Computed values

rev-vdW-DF2 run on bimolecular surface reaction of Al(CH3)3 and RhCl(CO)2 adsorbates to Al(CH3)3Cl and Rh(CO)2 adsorbates on the (100) face of rhodium (remark: DFT didn't follow the whole path) finished: Rh-Cl bond length in the transition state (breaking bond) = 2.59 angstrom, TS Al···Cl distance (bond formation) = 3.67 angstrom, imaginary frequency of the transition state (magnitude, rigid slab) = 49 cm⁻¹, net charge on the adsorbate at the saddle point (Bader partitioning) = 0.30 e, ZPE difference between transition state and initial state = 0.01 eV